Computed values

## Gd16MnSi7O40 (#1)
DFT-r2SCAN results
E_f: -3.50 eV per atom

## Ba6Al2Se9 (I4/m)
r2SCAN+rVV10 results
volumetric mass density: 4.93 g cm⁻³
decomposition energy (negative if stable): 23 meV per atom
crystal binding energy relative to isolated atoms: 4.68 eV per atom

## Ta5WCrC5 (010) (#65)
DFT-r2SCAN results
surface formation energy: 1.72 J m-2

## Mg15TiV4O20 (#2)
r2SCAN+U results
remark: the magnetic order is undecided
magnetic moment per atom: 0.00 μB per atom

## GdY2Sc3O6(O2)3 (#8)
DFT-r2SCAN results
theoretical bandgap: 2.60 eV

## Nb6CuTe (#200)
DFT-r2SCAN results
modulus of elasticity in shear: 57 GPa
Young's modulus: 155 GPa

## Mn15RuN16 (#229)
DFT-r2SCAN results
magnetic moment per atom: 0.10 μB per atom

## Hf4PdAu (#123)
DFT-r2SCAN results
E_f: -0.49 eV per atom